Computed values

crystal & system & theory & result \\
\hline
tantalum disulfide (TaS2) & 2D sheet & rev-vdW-DF2 & electronic DOS in a window of about ±0.2 eV centered on the Fermi energy 0.523 states/eV per atom \\
iron(II) bromide (FeBr2) & 2D sheet, 2L, parallel orientation, Br eclipsing Br & r2SCAN+rVV10 & electronic DOS in a window of about ±0.2 eV centered on the Fermi energy 0.837 states/eV per atom; spin polarization near EF -100 %; largest on-site spin moment 3.579 μ_B; interlayer binding energy of the bilayer 0.137 J/m^2 \\